At the GGA-PBEsol level, O at the asymmetric 61.9° grain boundary (1 -5 5)/(-7 -1 1) (Σ17) in fluorite CoSi2 (energetically lowest configuration sampled, 3.96 solute atoms per square nanometre) (remark: not checked against measurements; the solute changed the boundary's structure; a lower structure may exist) shows a segregation energy averaged over the solute atoms (from the most favourable site in bulk CoSi2, negative for binding) of -1.74 eV.